Computed values

With optB86b-vdW, we obtain for platinum palladium nickel silicide (Pt3PdNi2Si6) (Pmm2) (remark: doubtful: it includes the strain energy of another functional's geometry) a ΔE_f of -0.49 eV per atom.

With GGA-PBEsol, we obtain for Hg3TeSe2 (Cmc2_1) a ΔE_f of -0.17 eV per atom.

With GGA-PBEsol, we obtain for hafnium zirconium titanium arsenide (HfZrTi2As2) (Cmcm) a ΔE_f of -1.02 eV per atom.

Calculations on tantalum molybdenum vanadium sulfide (Ta2MoVS8) (Pmm2) with r2SCAN+D3(BJ) yield a ΔE_f of -1.19 eV per atom.

Calculations on platinum nickel silicide (Pt2Ni3Si2) (C2/m) with r2SCAN-L yield a ΔE_f of -0.45 eV per atom.

Calculations on potassium indium telluride (KInTe2) (I-42d) with GGA-PBEsol yield a ΔE_f of -0.61 eV per atom.

With r2SCAN+SOC, we obtain for Ti2TaZn6 intermetallic (P6/mmm) a ΔE_f of -0.16 eV per atom.

With GGA-PBEsol, we obtain for thallium chromium osmium oxide (TlCrOsO6) (P312) a ΔE_f of -1.26 eV per atom.

Calculations on Ba4N2HBr (R-3m) with r2SCAN meta-GGA yield a ΔE_f of -1.08 eV per atom.

Calculations on potassium lithium tin telluride (K2Li2SnTe4) (Fmm2) with vdW-DF-cx (remark: doubtful: it includes the strain energy of another functional's geometry) yield a ΔE_f of -0.80 eV per atom.

Calculations on BaPt4Al4 intermetallic (I4/m) with GGA-PBEsol yield a ΔE_f of -0.91 eV per atom.

Calculations on LaAlS3 (R-3c) with r2SCAN meta-GGA yield a ΔE_f of -1.81 eV per atom.

With HSE06 hybrid DFT, we obtain for Na2ZnPH (P2_1/m) a ΔE_f of -0.38 eV per atom.

With PET-OMAD-S (machine-learned potential), we obtain for Zr4GaSnC2 (P-6m2) a ΔE_f of -0.85 eV per atom.

With GGA-PBEsol, we obtain for MnCo3Ru2 intermetallic (Amm2) a ΔE_f of 0.05 eV per atom.

With r2SCAN meta-GGA, we obtain for FePt4 intermetallic (I4/m) a ΔE_f of -0.19 eV per atom.